DFT results

We ran DFT-r2SCAN on the (1 0 0) surface plane of orthorhombic Fe<sub>3</sub>Ir (space group Pmmn, no. 59) (8.0 Å film) (remark: doubtful) and found that its WF is 4.98 eV.